Computed values

1. amorphous HfO2 with 6.7 OH per nm², reaction Hf(NMe2)4 → HfC8H24N4(H)* (in which the surface's O-H bond parts, with what it took from the surface in brackets; Hf(NMe2)4 = tetrakis(dimethylamido)hafnium) at a full inhibitor layer of 2,2,6,6-tetramethyl-3,5-heptanedione (enol) (bound by Hthd + OH* → C11H19O2* + H2O; 1.7 per nm²), less one molecule per cell,, 1.19 nm² cell: r2SCAN+rVV10 (remark: one patch of a glass that a learned potential made) partial charge of the reacting H atom at the transition state from Bader analysis 0.56 e
2. α-cristobalite SiO$_{2}$(101) with 4.9 Q3 silanols (single Si-OH) per nm², reaction O-H* + O-AlCl2* → (O)2AlCl* + HCl (later ligand exchange; following O-H* + AlCl3 → O-AlCl2* + HCl; the grafted Al is bonded to one O and one OH of the surface), A = 1.63 nm² per surface cell: r2SCAN+rVV10 QTAIM (Bader) charge of the reacting H atom at the transition state 0.42 e, QTAIM (Bader) charge of the reacting O atom at the transition state -1.64 e, QTAIM (Bader) charge of the reacting Al atom at the transition state 2.54 e, QTAIM (Bader) charge of the reacting Cl atom at the transition state -0.45 e
3. NH$_{2}$/NH-terminated β-Si$_{3}$N$_{4}$(0001) (6.0 NH$_{2}$ nm⁻², 6.0 NH nm⁻²), reaction N-H* + N-SiHCl2* → (N)2SiHCl* + HCl (later ligand exchange; following N-H* + SiHCl3 → N-SiHCl2* + HCl; the grafted Si is bonded to one NH of the surface), A = 1.50 nm² per surface cell: r2SCAN+rVV10 (remark: the saddle covers only a later part of the step) QTAIM (Bader) charge of the reacting H atom at the transition state 0.49 e, QTAIM (Bader) charge of the reacting Si atom at the transition state 3.05 e, QTAIM (Bader) charge of the reacting Cl atom at the transition state -0.77 e
4. hydroxylated monoclinic ZrO2(001), with 7.5 bridging OH per nm², reaction O-H* + Hf(NEtMe)4 → O-Hf(NEtMe)3* + HNEtMe (first ligand exchange), in-plane supercell area of 1.07 nm²: r2SCAN+rVV10 (remark: crowded by its periodic images; charges from the smooth valence density) Bader charge Q$_{B}$ (reacting H, TS) 0.59 e, Bader charge Q$_{B}$ (reacting Hf, TS) 2.44 e, Bader charge Q$_{B}$ (reacting N, TS) -1.25 e
5. clean (0001) surface of Ru, reaction Et* → CH2=CH2* + H* (ligand's decomposition on a metal; following C2H6 → Et* + H), A = 1.01 nm² per surface cell: r2SCAN+rVV10 QTAIM (Bader) charge of the reacting H atom at the transition state -0.05 e
6. W(110) (clean surface), reaction triazole → C2H2N3* + H* (by N-H scission; triazole = 1,2,4-triazole), A = 1.13 nm² per cell: r2SCAN+rVV10 partial charge of the reacting H atom at the transition state from Bader analysis 0.06 e
7. amorphous TiO2 with 4.1 OH per nm², reaction O-H* + Hf(NMe2)4 → O-Hf(NMe2)3* + HNMe2 (Hf(NMe2)4 = tetrakis(dimethylamido)hafnium) at a full inhibitor layer of acetylacetone (enol) (bound by Hacac + OH* → C5H7O2* + H2O; 2.0 per nm²), 1.46 nm² cell: r2SCAN+rVV10 (remark: one patch of a glass that a learned potential made) partial charge of the reacting H atom at the transition state from Bader analysis 0.57 e, partial charge of the reacting Hf atom at the transition state from Bader analysis 2.55 e, partial charge of the reacting N atom at the transition state from Bader analysis -1.23 e
8. clean TiN(100), reaction [C6H5N]H* + Mo(NtBu)2(NMe2)2 → [C6H5N]Mo(NtBu)2(NMe2)* + HNMe2 (Mo(NtBu)2(NMe2)2 = bis(tert-butylimido)bis(dimethylamido)molybdenum) at a full inhibitor layer of aniline (bound by aniline → C6H6N* + ½ H2; 4.5 per nm²), less one molecule per cell,, A = 1.78 nm² per cell: r2SCAN+rVV10 (remark: an unconfirmed saddle) partial charge of the reacting H atom at the transition state from Bader analysis 0.48 e, partial charge of the reacting Mo atom at the transition state from Bader analysis 2.23 e